First-principles data

AuAlMo2O8 (P2) by DFT (PBE) -> electron effective mass m* 1.94 m₀
ordered WS₁.₂₅Se₀.₇₅ (P3m1, No. 156), biaxial ε∥ = -3%, (0001) plane by PBE+D3(BJ) -> electron effective mass m* 0.51 m₀
InGaAlN₃ (Cm, No. 8) by DFT-LDA -> electron effective mass m* 0.18 m₀
B₁₂PbGe (P4/mmm, No. 123) by DFT-LDA (remark: doubtful) -> electron effective mass m* 0.29 m₀
PbCdTe₂ (R3m, No. 160) by DFT (PBE) -> electron effective mass m* 0.22 m₀
Tl2SrPbI6 (C2/m), -4.5% biaxial strain in the (001) plane by r2SCAN meta-GGA -> electron effective mass m* 0.35 m₀
SrYGaO₄ (I4mm, No. 107), pressurized to 12 GPa by DFT-LDA -> electron effective mass m* 0.55 m₀
SiO2 (Imma), +1.6% biaxial strain in the (100) plane by r2SCAN meta-GGA -> electron effective mass m* 0.62 m₀; vs observed: SiO2 (amorphous): electron mass 0.5 m_e (film, tunnelling effective mass, thermally grown thin oxide, Fowler-Nordheim tunnelling)
aktashite (Cu₆Hg₃As₄S₁₂), [0001] axis strained by +1.5%, remaining dimensions unchanged by DFT (PBE) (remark: doubtful: the gap is so narrow that the bands may be inverted) -> electron effective mass m* 0.07 m₀
InGaAlP3 (P63mc) by r2SCAN meta-GGA -> electron effective mass m* 0.32 m₀
In₃Al₂GaP₃As₃ (Cm, No. 8), -1% [001] uniaxial strain by DFT (PBEsol) -> electron effective mass m* 0.07 m₀
lonsdaleite (C) (P63/mmc), -2% biaxial strain in the (0001) plane by DFT-LDA -> electron effective mass m* 0.37 m₀; vs observed: unstrained C (diamond, Fd-3m): electron mass 0.386 m_e (single crystal, conductivity, time-resolved cyclotron resonance)
GaScO3 (Cm), +1.8% shear strain between [001] and [010] by DFT (PBEsol) -> electron effective mass m* 0.41 m₀
GeSi₂O₆ (C2, No. 5), +1.6% [100] uniaxial strain by DFT-LDA -> electron effective mass m* 0.60 m₀
NaCl-type CsI, biaxial ε∥ = -3%, (001) plane by PBE+D3(BJ)+SOC -> electron effective mass m* 0.32 m₀; vs observed: unstrained CsI (CsCl type, Pm-3m): electron mass 0.42 m_e (band mass, not polaron mass)
ordered Hg₀.₂₅Zn₀.₇₅S (P3m1, No. 156), biaxial ε∥ = -0.75%, (0001) plane by DFT-LDA -> electron effective mass m* 0.11 m₀